First-principles data

r2SCAN+D3(BJ) run on C2 Cu1 N2 O2 (P-1, no. 2) (remark: not the ground state) finished: largest spin moment on one atom = 0.687 μB
optB88-vdW run on As2 Fe1 Ir1 Rb1 (I-4m2, no. 119) finished: largest spin moment on one atom = 0.401 μB
HSE run on Rb2VCl3F (Immm), +1.6% uniaxial strain along [001] (remark: not the ground state) finished: largest spin moment on one atom = 2.435 μB, energy relative to the unstrained cell = 0.781 meV/atom, uniaxial stress, positive in tension = 0.578 GPa
HSE run on Co1 O8 S2 Sr1 (C2/m, no. 12) finished: largest spin moment on one atom = 2.717 μB
HSE run on Ag2 Ni1 S4 Sn1 (Fmm2, no. 42) finished: largest spin moment on one atom = 1.617 μB
PBEsol+SOC run on Ge2 I6 Mn1 (C2/m, no. 12) finished: largest spin moment on one atom = 4.336 μB, largest orbital moment on one atom, in size = 0.031 μB
HSE run on Ag1 Co1 In1 Se3 (Cm, no. 8) (remark: not the ground state) finished: largest spin moment on one atom = 2.613 μB
LDA run on Ni4 O8 Si1 Sn1 (F-43m, no. 216) finished: largest spin moment on one atom = 1.546 μB
LDA+U run on F6 Fe1 Li1 (R-3, no. 148), sheared by +5.4% between the [0001] and [11-20] axes (remark: doubtful: it relaxed to a cell whose proportions differ from the given one's by over 8%) finished: largest spin moment on one atom = 2.640 μB, energy relative to the unstrained cell = 3.191 meV/atom, shear stress = 1.917 GPa
r2SCAN+rVV10 run on Mg3Mn2HgSe6 (P3m1), on the lattice of Mg3Mn2HgS6 finished: largest spin moment on one atom = 4.364 μB
M06 run on F6 Mn1 Rb2 V1 (Fm-3m, no. 225) finished: largest spin moment on one atom = 4.762 μB
rVV10 run on Mo1 Se4 V1 (P-6m2, no. 187) finished: largest spin moment on one atom = 0.943 μB
LDA run on F10 Mo1 W1 (P-1, no. 2) finished: largest spin moment on one atom = 0.960 μB
PBEsol+U run on Br2 Cl4 K2 Mn1 (I4/mmm, no. 139) finished: largest spin moment on one atom = 3.514 μB
LDA+U run on manganese(II) oxide (MnO) (Cmc21, no. 36) finished: largest spin moment on one atom = 4.455 μB [measured: MnO (Fm-3m): ordered moment 5 μB (for Mn, neutron diffraction)]
Hartree-Fock run on Ag1 In1 Mn1 S3 (P1, no. 1), biaxially strained by -1% in the (001) plane finished: largest spin moment on one atom = 4.771 μB, energy relative to the unstrained cell = 1.415 meV/atom, mean in-plane stress, positive in tension = -0.824 GPa